Relaxed structures from a DFT study of these cases:
- Si on Ga's site with added H near the interface of Si3N4 on the polar faces of GaN
- Si on Ga's site near the interface of Si3N4 on the polar faces of GaN

They can include metastable forms and reference structures, such as a clean host or a free molecule. Learned potentials proposed many of the starting structures, and made any amorphous part.

A periodic cell (Ga74H22N146Si51, charge +2), relaxed in r2SCAN:
293
Lattice="11.4786 0 0 -0.4415 11.4701 0 -0.2932 -0.2245 23.9293" pbc="T T T"
H 7.247 10.279 0.033
N 10.157 1.223 0.45
N 0.03 6.617 0.543
N 9.182 4.396 0.696
N 6.991 1.96 0.813
N 3.836 2.705 0.841
N 0.757 3.56 0.842
N 6.129 4.973 0.77
N 2.163 8.846 0.843
N 10.536 9.628 0.781
N 4.301 11.084 0.782
N 1.68 0.422 0.88
N 3.053 5.766 0.887
N 8.294 7.342 0.925
N 5.268 8.069 0.898
N 7.416 10.392 1.024
Ga 8.74 2.489 1.238
Ga 10.127 7.823 1.301
Ga 9.229 10.967 1.303
Ga 6.525 0.263 1.434
Ga 3.378 0.895 1.445
Ga 0.394 1.677 1.351
Ga 5.686 3.165 1.4
Ga 10.948 4.869 1.416
Ga 4.753 6.252 1.405
Ga 1.774 7.015 1.353
Ga 0.835 10.169 1.383
Ga 2.578 4.069 1.459
Ga 7.841 5.548 1.458
Ga 3.922 9.331 1.476
Ga 7 8.602 1.562
N 0.349 1.737 3.343
N 8.798 2.488 3.274
N 10.099 7.829 3.28
N 9.222 10.918 3.308
N 6.532 0.185 3.4
N 3.473 0.937 3.408
N 5.651 3.252 3.372
N 2.566 3.988 3.411
N 10.965 4.831 3.355
N 7.876 5.544 3.396
N 4.809 6.307 3.387
N 1.677 7.07 3.362
N 3.918 9.353 3.404
N 0.803 10.102 3.389
N 7.013 8.593 3.481
Ga 7.01 1.986 3.943
Ga 10.509 9.608 3.932
Ga 1.679 0.449 3.953
Ga 10.091 1.222 3.985
Ga 3.9 2.724 4.021
Ga 0.801 3.503 3.989
Ga 9.207 4.247 3.971
Ga 6.097 5.02 4.01
Ga 3.02 5.789 3.964
Ga -0.071 6.603 3.995
Ga 8.367 7.323 3.998
Ga 5.232 8.068 4.045
Ga 2.14 8.838 3.978
Ga 7.45 10.42 3.994
Ga 4.344 11.15 4.043
N 7.008 1.979 5.925
N 9.213 4.254 5.93
N 2.995 5.8 5.945
N 2.165 8.838 5.941
N 1.667 0.421 5.955
N 10.103 1.179 5.963
N 3.894 2.732 5.981
N 0.797 3.518 5.957
N 6.121 5.043 5.958
N -0.179 6.678 6.008
N 8.487 7.372 5.999
N 5.253 8.081 5.987
N 10.486 9.472 5.971
N 7.454 10.404 5.953
N 4.34 11.152 5.995
Ga 0.829 10.074 6.458
Ga 6.556 0.208 6.591
Ga 3.44 0.951 6.614
Ga 0.379 1.728 6.616
Ga 8.763 2.464 6.582
Ga 5.675 3.238 6.583
Ga 2.574 4.014 6.6
Ga 10.955 4.777 6.591
Ga 7.894 5.53 6.56
Ga 4.774 6.292 6.593
Ga 1.704 7.081 6.583
Si 10.093 7.852 6.587
Ga 7.017 8.628 6.575
Ga 3.922 9.366 6.594
Ga 9.199 10.88 6.611
H 0.181 11.024 8.211
N 10.089 7.873 8.377
N 8.768 2.48 8.534
N 5.673 3.238 8.533
N 10.988 4.782 8.533
N 7.874 5.551 8.486
N 4.775 6.291 8.537
N 1.695 7.119 8.521
N 6.991 8.625 8.51
N 3.882 9.372 8.536
N 0.707 10.197 8.532
N 6.548 0.193 8.553
N 3.464 0.977 8.577
N 0.405 1.7 8.607
N 2.57 4.022 8.559
N 9.215 10.887 8.569
Ga 9.197 4.285 9.13
Ga -0.064 6.582 9.118
Ga 8.303 7.33 9.097
Ga 5.229 8.077 9.14
Ga 10.083 1.218 9.216
Ga 6.994 1.979 9.192
Ga 3.917 2.775 9.226
Ga 6.118 5.015 9.157
Ga 3.007 5.801 9.201
Ga 2.189 8.834 9.24
Ga 7.427 10.398 9.197
Ga 4.333 11.15 9.19
Ga 0.83 3.517 9.251
Ga 10.452 9.61 9.326
Ga 1.802 0.576 9.414
N 9.193 4.337 11.042
N -0.077 6.643 11.024
N 8.351 7.379 11
N 10.06 1.233 11.143
N 6.134 4.989 11.1
N 2.991 5.81 11.136
N 5.235 8.051 11.066
N 4.269 11.1 11.118
N 6.989 1.962 11.151
N 3.893 2.758 11.175
N 0.821 3.526 11.238
N 2.131 8.851 11.156
N 7.423 10.393 11.152
N 1.718 0.437 11.319
N 10.54 9.723 11.304
Ga 6.475 0.161 11.727
Ga 8.766 2.563 11.704
Ga 10.951 4.869 11.654
Ga 7.866 5.622 11.712
Ga 4.789 6.253 11.71
Ga 6.994 8.582 11.698
Ga 5.669 3.221 11.791
Ga 1.659 7.052 11.811
Ga 10.079 7.88 11.751
Ga 3.934 9.291 11.768
Ga 3.506 0.974 11.916
Ga 0.328 1.726 11.89
Ga 2.6 4.056 11.937
Ga 9.108 11.001 11.899
Ga 0.921 10.098 12.039
H 0.192 1.505 13.415
H 3.725 1.116 13.478
N 8.952 2.947 13.545
N 6.106 0.001 13.552
N 10.796 5.2 13.575
N 8.084 5.773 13.618
N 5.008 6.1 13.596
N 9.993 7.818 13.63
N 6.982 8.273 13.577
N 1.394 7.13 13.721
N 4.053 8.684 13.731
N 2.952 4.274 13.798
N 9.035 -0.021 13.926
N 5.585 3.133 13.866
N 1.556 9.811 13.947
H -0.014 4.533 14.001
H 6.556 3.388 14.089
Si 9.151 4.57 14.08
H 4.257 9.616 14.13
Si 8.395 7.415 14.155
Si 5.494 7.606 14.194
Si -0.22 6.832 14.271
Si 4.557 4.647 14.363
H 0.451 2.652 14.462
Si 2.38 8.329 14.481
H 9.333 10.958 14.489
Si 5.619 1.33 14.6
Si 6.966 11.164 14.622
Si 8.846 1.712 14.714
N 0.55 3.405 15.144
N 7.272 1.365 15.283
Si 2.175 3.901 15.272
Si 0.89 10.595 15.251
N 1.522 0.801 15.501
N 9.204 4.324 15.743
N 10.666 10.64 15.671
N 3.371 2.733 15.843
N 4.663 0.455 15.903
N 10.105 1.832 15.904
N 5.691 7.645 15.899
N 8.465 7.848 15.854
N 6.591 10.163 15.925
N -0.388 6.782 16.012
N 4.711 4.827 16.088
Si 10.616 3.457 16.176
N 2.803 8.035 16.158
Si -0.1 0.798 16.287
Si 3.022 1.171 16.279
H 9.031 5.105 16.364
N 1.954 5.252 16.394
Si 7.037 8.578 16.448
Si 9.802 7.574 16.901
Si 4.372 7.918 16.899
N 1.284 10.013 16.884
Si 5.273 10.855 16.924
Si 4.541 3.334 16.985
H 6.436 2.063 17.081
Si 3.447 5.385 17.206
Si 0.502 5.744 17.157
Si -0.369 10.185 17.295
N 4.244 9.568 17.524
N 11.075 4.202 17.615
Si 2.507 9.161 17.603
N 5.697 2.354 17.726
H 6.808 6.033 17.841
N 2.594 1.342 17.926
N 10.298 8.905 17.939
N -0.144 0.303 18.002
N 9.395 6.421 18.088
N 4.061 6.692 18.1
N 6.853 0.108 18.174
N 3.494 3.992 18.198
N 7.083 8.755 18.156
H 2.052 0.599 18.341
N 0.603 6.739 18.589
H 8.739 2.129 18.662
Si 7.924 5.978 18.798
Si 2.671 2.72 18.938
Si 7.372 10.349 18.885
N 9.645 2.194 19.12
Si 10.062 3.875 19.056
Si 5.914 1.262 19.157
N 8.355 4.414 19.341
N 2.106 8.842 19.334
Si 10.361 0.672 19.418
Si 10.565 6.5 19.374
N 8.979 10.66 19.505
Si 10.11 9.284 19.646
Si 6.501 8.112 19.723
Si 4.276 6.266 19.828
Si 1.605 7.259 19.941
N 4.979 -0.079 19.957
N 1.298 3.015 19.968
N 3.811 2.29 20.125
N 10.929 4.967 20.081
N 5.427 4.891 20.175
N 2.564 5.849 20.272
N 7.498 6.849 20.252
N 9.898 7.759 20.321
N 4.893 7.912 20.275
N 6.641 9.741 20.323
N 6.4 2.461 20.377
Si 7.115 4.025 20.439
N 2.142 0.308 20.51
Si 1.128 4.643 20.612
N -0.029 9.877 20.602
Si 1.716 10.053 20.585
Si 3.775 0.729 20.797
Si 4.895 3.356 20.759
Si 4.78 9.721 20.807
N 10.987 0.927 21.137
Si 1.129 1.586 21.055
H -0.39 10.688 21.119
Si 8.692 7.363 21.473
H 0.163 8.223 21.524
N 0.705 7.359 21.566
N 3.135 9.863 21.682
Si 7.259 10.081 21.921
N 8.362 0.273 22.151
N 7.362 4.291 22.183
N 0.777 4.817 22.326
N 8.205 8.734 22.336
N 4.515 3.627 22.421
N 9.546 6.017 22.371
N 5.53 10.132 22.414
H 7.554 0.824 22.465
N 4.075 0.928 22.477
Si 9.801 1.25 22.486
N 1.669 2.283 22.547
N 10.117 3.024 22.53
H 5.492 6.117 22.576
Si -0.163 6.224 22.637
Si 8.967 4.388 22.838
Si 5.785 4.716 22.94
Si 3.425 2.395 23.043
Si 0.378 3.342 23.042
Si 4.049 10.815 22.953
H 1.92 8.622 23.748
H 10.178 9.401 23.687
H 7.93 7.271 23.842
H 5.025 7.901 23.807

A periodic cell (Ga74H22N146Si51, charge +1, net moment 1 μB), relaxed in r2SCAN:
293
Lattice="11.4786 0 0 -0.4415 11.4701 0 -0.2932 -0.2245 23.9293" pbc="T T T"
H 7.25 10.291 0.028
N 10.16 1.232 0.439
N 0.035 6.63 0.536
N 9.183 4.408 0.686
N 1.685 0.431 0.849
N 6.989 1.97 0.793
N 3.835 2.715 0.836
N 0.759 3.571 0.835
N 6.131 4.984 0.764
N 2.166 8.857 0.833
N 10.54 9.638 0.771
N 4.3 11.091 0.779
N 3.054 5.781 0.873
N 8.297 7.355 0.917
N 5.266 8.081 0.893
N 7.418 10.403 1.018
Ga 8.737 2.502 1.229
Ga 0.403 1.684 1.343
Ga 10.131 7.836 1.303
Ga 9.234 10.975 1.302
Ga 6.524 0.277 1.429
Ga 3.375 0.904 1.446
Ga 5.687 3.175 1.397
Ga 10.95 4.881 1.413
Ga 4.752 6.264 1.405
Ga 1.778 7.031 1.359
Ga 0.84 10.182 1.376
Ga 2.581 4.086 1.455
Ga 7.843 5.562 1.454
Ga 3.918 9.34 1.484
Ga 6.999 8.611 1.557
N 0.36 1.751 3.327
N 8.792 2.51 3.257
N 10.967 4.845 3.348
N 10.104 7.845 3.276
N 9.226 10.931 3.306
N 6.528 0.2 3.389
N 3.471 0.95 3.402
N 5.652 3.267 3.364
N 2.569 4.005 3.402
N 7.877 5.563 3.389
N 4.811 6.32 3.382
N 1.682 7.092 3.362
N 3.912 9.364 3.408
N 0.809 10.12 3.368
N 7.01 8.605 3.473
Ga 10.095 1.251 3.949
Ga 7.008 2.001 3.94
Ga 10.53 9.621 3.938
Ga 1.679 0.455 3.969
Ga 3.899 2.737 4.017
Ga 0.804 3.518 3.985
Ga 9.208 4.267 3.967
Ga 6.099 5.035 4.009
Ga 3.021 5.807 3.97
Ga -0.066 6.618 3.996
Ga 8.371 7.341 3.998
Ga 5.228 8.081 4.048
Ga 2.129 8.864 4.011
Ga 7.443 10.432 3.977
Ga 4.341 11.16 4.044
N 10.107 1.23 5.928
N 7.004 1.992 5.92
N 0.8 3.539 5.948
N 9.213 4.274 5.926
N 2.999 5.817 5.943
N 7.45 10.422 5.942
N 1.667 0.444 5.953
N 3.897 2.748 5.973
N 6.127 5.056 5.957
N -0.173 6.694 6.003
N 8.492 7.393 6
N 5.254 8.094 5.989
N 2.141 8.878 5.965
N 10.498 9.499 5.974
N 4.34 11.162 5.992
Ga 9.218 10.935 6.47
Ga 6.549 0.222 6.588
Ga 3.441 0.966 6.613
Ga 0.388 1.745 6.607
Ga 8.754 2.488 6.565
Ga 5.672 3.253 6.584
Ga 2.575 4.029 6.597
Ga 10.96 4.795 6.59
Ga 7.898 5.55 6.562
Ga 4.776 6.303 6.595
Ga 1.711 7.106 6.595
Si 10.106 7.87 6.584
Ga 7.014 8.642 6.574
Ga 3.911 9.375 6.608
Ga 0.824 10.137 6.62
H 9.002 9.791 8.227
N 10.109 7.902 8.378
N 8.754 2.465 8.524
N 5.664 3.242 8.536
N 10.986 4.781 8.534
N 7.879 5.559 8.493
N 4.782 6.285 8.54
N 1.715 7.086 8.53
N 7.004 8.636 8.52
N 3.905 9.355 8.547
N 9.182 10.763 8.521
N 6.518 0.21 8.554
N 3.437 0.973 8.57
N 0.377 1.704 8.584
N 2.57 4.012 8.555
N 0.852 10.146 8.586
Ga 9.2 4.291 9.128
Ga -0.047 6.582 9.116
Ga 8.329 7.338 9.109
Ga 5.229 8.068 9.144
Ga 10.101 1.286 9.216
Ga 6.974 1.986 9.197
Ga 3.897 2.752 9.221
Ga 0.836 3.508 9.246
Ga 6.119 5.015 9.16
Ga 3.011 5.79 9.202
Ga 2.166 8.845 9.235
Ga 4.292 11.146 9.186
Ga 1.719 0.446 9.296
Ga 7.309 10.411 9.266
Ga 10.683 9.636 9.375
N 9.197 4.326 11.043
N -0.068 6.635 11.029
N 8.361 7.374 11.012
N 10.052 1.209 11.12
N 6.141 4.982 11.106
N 3 5.795 11.143
N 5.25 8.039 11.075
N 4.271 11.091 11.119
N 6.988 1.958 11.158
N 3.896 2.754 11.173
N 0.823 3.514 11.236
N 2.154 8.826 11.184
N 7.415 10.392 11.188
N 1.715 0.419 11.268
N 10.569 9.726 11.337
Ga 10.96 4.861 11.649
Ga 6.457 0.165 11.745
Ga 8.765 2.554 11.703
Ga 7.872 5.614 11.713
Ga 4.793 6.244 11.712
Ga 10.094 7.879 11.75
Ga 6.999 8.567 11.712
Ga 5.663 3.218 11.788
Ga 1.673 7.045 11.816
Ga 3.941 9.276 11.766
Ga 3.485 0.965 11.88
Ga 0.351 1.697 11.859
Ga 2.603 4.045 11.932
Ga 9.122 10.982 11.909
Ga 0.956 10.099 12.05
H 0.172 1.511 13.389
H 3.724 1.11 13.452
N 8.957 2.938 13.546
N 6.098 0 13.567
N 10.801 5.193 13.576
N 8.089 5.765 13.623
N 5.015 6.093 13.602
N 9.999 7.809 13.634
N 6.988 8.264 13.591
N 1.402 7.121 13.734
N 4.065 8.672 13.747
N 2.953 4.269 13.801
N 9.028 -0.016 13.944
N 5.581 3.127 13.873
H -0.007 4.526 13.996
N 1.58 9.806 13.969
H 6.553 3.381 14.093
Si 9.158 4.563 14.077
H 4.267 9.606 14.138
Si 8.403 7.407 14.158
Si 5.499 7.598 14.202
Si -0.213 6.826 14.272
Si 4.557 4.641 14.363
H 0.452 2.648 14.457
Si 2.39 8.322 14.489
H 9.326 10.958 14.499
Si 5.607 1.331 14.604
Si 6.961 11.17 14.633
Si 8.843 1.71 14.72
N 0.553 3.395 15.148
N 7.266 1.371 15.291
Si 2.178 3.897 15.271
Si 0.9 10.59 15.259
N 1.524 0.798 15.504
N 9.208 4.317 15.742
N 10.674 10.634 15.677
N 3.373 2.729 15.849
N 4.66 0.451 15.914
N 10.105 1.829 15.911
N 5.697 7.637 15.909
N 8.47 7.847 15.858
N 6.59 10.162 15.931
N -0.385 6.778 16.016
N 4.712 4.825 16.09
Si 10.619 3.452 16.176
N 2.808 8.028 16.172
Si -0.098 0.794 16.286
Si 3.022 1.168 16.284
H 9.036 5.101 16.358
N 1.955 5.246 16.397
Si 7.041 8.576 16.449
Si 9.807 7.574 16.902
Si 4.379 7.915 16.906
N 1.292 10.017 16.897
Si 5.272 10.852 16.929
Si 4.542 3.333 16.987
H 6.434 2.06 17.077
Si 3.448 5.385 17.206
Si 0.504 5.742 17.157
Si -0.362 10.186 17.3
N 4.249 9.564 17.533
N 11.076 4.201 17.615
Si 2.513 9.156 17.608
N 5.7 2.354 17.726
H 6.812 6.035 17.84
N 2.591 1.343 17.929
N 10.304 8.905 17.941
N -0.142 0.304 18.004
N 9.399 6.423 18.09
N 4.067 6.687 18.105
N 6.856 0.109 18.176
N 3.497 3.992 18.2
N 7.089 8.756 18.158
H 2.048 0.601 18.344
N 0.607 6.738 18.59
H 8.742 2.129 18.654
Si 7.928 5.98 18.798
Si 2.672 2.721 18.938
Si 7.375 10.35 18.885
N 9.645 2.195 19.118
Si 10.063 3.876 19.055
Si 5.916 1.264 19.157
N 8.357 4.415 19.338
N 2.11 8.84 19.339
Si 10.363 0.674 19.418
Si 10.568 6.502 19.375
N 8.981 10.661 19.505
Si 10.112 9.286 19.646
Si 6.504 8.114 19.724
Si 4.279 6.266 19.829
Si 1.609 7.258 19.943
N 4.979 -0.077 19.955
N 1.298 3.017 19.965
N 3.814 2.291 20.122
N 10.931 4.967 20.078
N 5.431 4.891 20.171
N 2.568 5.849 20.273
N 7.5 6.85 20.252
N 9.901 7.761 20.32
N 4.896 7.913 20.277
N 6.641 9.743 20.321
N 6.402 2.462 20.376
Si 7.117 4.027 20.438
N 2.143 0.31 20.509
Si 1.129 4.644 20.611
N -0.027 9.88 20.6
Si 1.718 10.055 20.586
Si 3.776 0.731 20.796
Si 4.897 3.358 20.757
Si 4.782 9.725 20.807
N 10.989 0.929 21.133
Si 1.13 1.589 21.053
H -0.387 10.693 21.115
Si 8.695 7.366 21.472
H 0.168 8.226 21.52
N 0.709 7.362 21.561
N 3.138 9.867 21.68
Si 7.26 10.087 21.919
N 8.363 0.279 22.145
N 7.364 4.297 22.177
N 0.779 4.823 22.321
N 8.207 8.739 22.328
N 4.516 3.633 22.416
N 9.549 6.022 22.365
N 5.531 10.138 22.41
H 7.558 0.826 22.474
N 4.077 0.933 22.474
Si 9.803 1.254 22.488
N 1.672 2.292 22.54
N 10.118 3.03 22.52
H 5.493 6.12 22.564
Si -0.158 6.232 22.639
Si 8.969 4.394 22.834
Si 5.786 4.722 22.938
Si 3.426 2.401 23.042
Si 0.379 3.348 23.039
Si 4.05 10.821 22.956
H 1.929 8.629 23.739
H 10.181 9.411 23.677
H 7.934 7.286 23.835
H 5.017 7.915 23.802

A periodic cell (Ga74H22N146Si51, charge +2), relaxed in r2SCAN:
293
Lattice="11.4786 0 0 -0.4415 11.4701 0 -0.2932 -0.2245 23.9293" pbc="T T T"
H 7.153 10.285 0.02
N 10.148 1.234 0.438
N 0.025 6.618 0.538
N 9.175 4.401 0.692
N 6.981 1.964 0.81
N 3.824 2.711 0.841
N 0.749 3.562 0.839
N 6.113 4.979 0.765
N 2.146 8.856 0.849
N 10.517 9.63 0.77
N 4.287 11.087 0.784
N 1.669 0.427 0.881
N 3.035 5.778 0.896
N 8.265 7.341 0.902
N 5.243 8.077 0.903
N 7.383 10.394 1
Ga 8.729 2.497 1.23
Ga 0.383 1.682 1.35
Ga 10.101 7.811 1.256
Ga 9.194 10.978 1.251
Ga 6.507 0.273 1.438
Ga 3.367 0.901 1.446
Ga 5.675 3.171 1.394
Ga 10.94 4.871 1.412
Ga 7.826 5.547 1.449
Ga 4.739 6.257 1.404
Ga 1.759 7.028 1.365
Ga 0.817 10.176 1.377
Ga 2.566 4.077 1.458
Ga 3.901 9.34 1.489
Ga 6.982 8.607 1.552
N 10.069 7.807 3.236
N 0.344 1.742 3.345
N 8.789 2.495 3.267
N 9.179 10.942 3.26
N 6.514 0.194 3.4
N 3.457 0.945 3.411
N 5.643 3.257 3.365
N 2.556 4.003 3.41
N 10.957 4.835 3.351
N 7.861 5.54 3.385
N 4.797 6.314 3.386
N 1.664 7.098 3.382
N 3.89 9.363 3.421
N 0.758 10.112 3.396
N 6.998 8.599 3.472
Ga 10.436 9.605 3.801
Ga 7.002 1.995 3.941
Ga 1.664 0.45 3.962
Ga 10.082 1.23 3.97
Ga 3.891 2.739 4.012
Ga 0.794 3.51 3.992
Ga 9.199 4.252 3.967
Ga 6.083 5.023 4.007
Ga 3.006 5.807 3.971
Ga -0.086 6.609 3.986
Ga 8.342 7.314 3.983
Ga 5.216 8.074 4.041
Ga 2.104 8.872 4.011
Ga 7.428 10.427 3.985
Ga 4.331 11.161 4.05
N 10.115 1.185 5.946
N 7.011 1.984 5.922
N 9.212 4.256 5.926
N 2.983 5.834 5.948
N 10.306 9.392 5.862
H -0.156 9.461 5.859
N 7.457 10.404 5.946
N 1.713 0.502 5.965
N 3.912 2.785 5.969
N 0.799 3.532 5.955
N 6.114 5.048 5.954
N -0.188 6.684 5.998
N 8.447 7.335 5.99
N 5.26 8.078 5.981
N 2.144 8.897 5.985
N 4.345 11.165 6.003
Ga 6.567 0.214 6.599
Ga 3.51 1.036 6.629
Ga 0.376 1.752 6.643
Ga 8.766 2.469 6.581
Ga 5.69 3.254 6.591
Ga 2.569 4.042 6.607
Ga 10.955 4.777 6.598
Ga 7.878 5.512 6.569
Ga 4.77 6.294 6.603
Ga 1.695 7.11 6.617
Si 10.035 7.774 6.592
Ga 7.017 8.627 6.58
Ga 3.974 9.362 6.618
Ga 9.188 10.915 6.615
Ga 1.262 10.33 6.849
N 10.103 7.884 8.359
N 8.769 2.482 8.528
N 5.674 3.234 8.537
N 10.992 4.788 8.534
N 7.881 5.553 8.492
N 4.787 6.287 8.543
N 1.714 7.094 8.539
N 7.005 8.623 8.509
N 3.902 9.355 8.549
N 6.558 0.189 8.555
N 3.452 0.967 8.58
N 0.397 1.727 8.605
N 2.579 4.018 8.559
N 9.231 10.894 8.551
N 0.86 10.159 8.664
Ga 9.205 4.286 9.134
Ga -0.05 6.586 9.125
Ga 8.321 7.338 9.106
Ga 10.093 1.224 9.208
Ga 6.999 1.976 9.196
Ga 3.909 2.759 9.235
Ga 6.125 5.011 9.168
Ga 3.019 5.792 9.212
Ga 5.242 8.073 9.155
Ga 7.447 10.393 9.198
Ga 4.331 11.143 9.196
Ga 0.84 3.518 9.259
Ga 2.177 8.829 9.287
Ga 10.551 9.68 9.268
Ga 1.723 0.491 9.36
N 9.204 4.336 11.044
N -0.062 6.644 11.029
N 8.367 7.379 11.004
N 10.07 1.235 11.135
N 6.148 4.985 11.107
N 3.009 5.8 11.145
N 5.255 8.045 11.077
N 4.283 11.093 11.12
N 7 1.96 11.152
N 3.905 2.756 11.178
N 0.831 3.529 11.242
N 2.167 8.826 11.206
N 7.438 10.391 11.15
N 1.723 0.435 11.3
N 10.565 9.73 11.276
Ga 6.486 0.157 11.726
Ga 8.779 2.561 11.704
Ga 10.962 4.871 11.657
Ga 7.88 5.622 11.715
Ga 4.803 6.249 11.717
Ga 10.1 7.897 11.739
Ga 7.011 8.582 11.703
Ga 5.678 3.216 11.794
Ga 1.679 7.042 11.829
Ga 3.955 9.285 11.787
Ga 3.503 0.967 11.897
Ga 0.347 1.719 11.881
Ga 2.611 4.05 11.941
Ga 9.131 10.997 11.883
Ga 0.944 10.098 12.033
H 0.191 1.513 13.408
H 3.74 1.11 13.463
N 8.957 2.948 13.546
N 6.116 -0.005 13.55
N 10.803 5.201 13.578
N 8.097 5.777 13.62
N 5.023 6.097 13.603
N 10.007 7.824 13.624
N 6.994 8.275 13.583
N 1.407 7.12 13.737
N 4.071 8.68 13.748
N 2.962 4.273 13.802
N 9.044 -0.021 13.923
N 5.593 3.128 13.868
H -0.005 4.536 14.003
N 1.569 9.807 13.955
H 6.564 3.381 14.092
Si 9.159 4.571 14.081
H 4.274 9.61 14.149
Si 8.41 7.419 14.153
Si 5.508 7.603 14.201
Si -0.211 6.834 14.272
Si 4.567 4.644 14.366
H 0.457 2.655 14.459
Si 2.39 8.327 14.488
H 9.342 10.958 14.483
Si 5.624 1.324 14.595
Si 6.976 11.161 14.621
Si 8.853 1.71 14.711
N 0.558 3.404 15.147
N 7.279 1.362 15.281
Si 2.183 3.901 15.273
Si 0.9 10.593 15.253
N 1.53 0.8 15.5
N 9.211 4.324 15.744
N 10.675 10.638 15.673
N 3.378 2.732 15.847
N 4.67 0.452 15.903
N 10.111 1.832 15.904
N 5.703 7.641 15.907
N 8.477 7.852 15.854
N 6.6 10.163 15.927
N -0.382 6.782 16.014
N 4.72 4.825 16.092
Si 10.622 3.456 16.175
N 2.812 8.034 16.167
Si -0.093 0.797 16.284
Si 3.03 1.17 16.278
H 9.041 5.107 16.363
N 1.962 5.25 16.398
Si 7.047 8.579 16.449
Si 9.81 7.576 16.902
Si 4.383 7.918 16.904
N 1.293 10.016 16.89
Si 5.281 10.855 16.923
Si 4.547 3.332 16.987
H 6.44 2.058 17.08
Si 3.455 5.385 17.207
Si 0.508 5.744 17.156
Si -0.36 10.187 17.296
N 4.254 9.568 17.529
N 11.08 4.202 17.616
Si 2.517 9.161 17.604
N 5.704 2.352 17.727
H 6.811 6.034 17.843
N 2.601 1.34 17.926
N 10.307 8.906 17.941
N -0.138 0.305 18.002
N 9.399 6.423 18.088
N 4.071 6.69 18.104
N 6.859 0.108 18.177
N 3.502 3.992 18.201
N 7.091 8.756 18.158
H 2.057 0.597 18.339
H 8.744 2.131 18.65
N 0.609 6.739 18.59
Si 7.929 5.981 18.798
Si 2.675 2.719 18.935
Si 7.377 10.349 18.886
N 9.645 2.195 19.118
Si 10.065 3.876 19.055
Si 5.92 1.262 19.158
N 8.359 4.416 19.343
N 2.112 8.842 19.337
Si 10.364 0.674 19.412
Si 10.569 6.501 19.372
N 8.984 10.661 19.506
Si 10.115 9.286 19.645
Si 6.504 8.113 19.723
Si 4.28 6.268 19.829
Si 1.611 7.259 19.94
N 4.982 -0.079 19.961
N 1.302 3.016 19.966
N 3.812 2.289 20.126
N 10.933 4.968 20.081
N 5.43 4.893 20.18
N 2.568 5.85 20.274
N 7.501 6.85 20.253
N 9.904 7.76 20.32
N 4.897 7.914 20.279
N 6.643 9.742 20.324
N 6.402 2.462 20.38
Si 7.115 4.028 20.438
N 2.144 0.308 20.511
Si 1.133 4.643 20.608
N -0.026 9.878 20.605
Si 1.719 10.053 20.585
Si 3.777 0.73 20.797
Si 4.896 3.356 20.758
Si 4.784 9.722 20.807
N 10.988 0.931 21.133
Si 1.131 1.587 21.051
H -0.386 10.691 21.119
Si 8.696 7.367 21.469
H 0.166 8.224 21.523
N 0.709 7.361 21.566
N 3.138 9.863 21.685
Si 7.264 10.083 21.92
N 8.362 0.278 22.145
N 7.358 4.297 22.182
N 0.782 4.818 22.323
N 8.211 8.737 22.335
N 4.509 3.63 22.419
N 9.547 6.02 22.37
N 5.533 10.135 22.417
H 7.552 0.827 22.456
N 4.073 0.93 22.48
Si 9.799 1.259 22.474
N 1.665 2.283 22.546
N 10.113 3.031 22.523
H 5.485 6.125 22.573
Si -0.159 6.224 22.63
Si 8.964 4.394 22.833
Si 5.777 4.722 22.934
Si 3.42 2.398 23.041
Si 0.375 3.344 23.037
Si 4.046 10.816 22.953
H 10.173 9.404 23.675
H 7.885 7.27 23.821
H 4.992 7.913 23.812
H 1.908 8.629 23.755
